r2SCAN gives AlMg8Zn2 (No. 71) a field gradient Vzz (Zn) of -0.96 ×10²¹ V/m², a field gradient's asymmetry (Zn) of 0.81, a quadrupole coupling size (Zn) of 2.82 MHz, a highest NQR line (Zn) of 0.770 MHz, a field gradient Vzz (Al) of -0.42 ×10²¹ V/m² and a field gradient's asymmetry (Al) of 0.46.

r2SCAN gives AuPdYZn (No. 160) a field gradient Vzz (Y) of -4.54 ×10²¹ V/m², a field gradient's asymmetry (Y) of 0.00, a field gradient Vzz (Pd) of 8.46 ×10²¹ V/m², a field gradient's asymmetry (Pd) of 0.00, a quadrupole coupling size (Pd) of 135 MHz and a highest NQR line (Pd) of 40.5 MHz.